Computed values

Within DFT-r2SCAN, parkerite-type Pd3Bi2Se2 is found to have a Fermi velocity (RMS average) of 6.02 10⁵ m/s and an intermediate plasma frequency ωp normalized to the smallest ωp of 1.2.